Calculated properties

r²SCAN+U predicts that SrCu₂(BO₃)₂ (I-42m) has a calculated least direct gap of 2.09 eV. HSE06 hybrid DFT predicts that Ca(N₃)₂ (Fddd) has a calculated least direct gap of 4.76 eV and a calculated band gap with spin-orbit coupling of 4.76 eV. HSE06 hybrid DFT gives Sc₄O₄S₃ (Amm2) a calculated least direct gap of 2.59 eV and a calculated band gap with spin-orbit coupling of 2.59 eV. r²SCAN+rVV10 gives KLi(NH2)2 (Pnma) a calculated least direct gap of 3.19 eV.